Calculated properties

Calculations on ZnCdBi4O12 (Pm) with PBE yield a volume of 14.5 Å^3/atom.

Calculations on Cd2SeTe (P3m1) with LDA yield a minimum optical phonon frequency ω_min at the Γ point (imaginary modes negative) of 27.19 1/cm.

With RPBE, we obtain for TaNbC2 (P-6) (at the lattice parameters of TaNbN2) an average DOS within approximately ±0.4 eV of the Fermi level of 0.538 states/eV per atom.

Calculations on MoSSe (P-3m1) (-3% biaxial strain in the (0001) plane) with PBE+D3(BJ) yield a lattice constant a of 3.115 Å, a unit-cell edge length c of 12.56 Å, a calculated density of 6.513 g cm⁻³, a nearest-neighbor distance averaged over all atoms of 2.425 Å, a distance from molybdenum to the closest atom in its first coordination shell of 2.384 Å and a maximum first-shell bond length around molybdenum of 2.508 Å.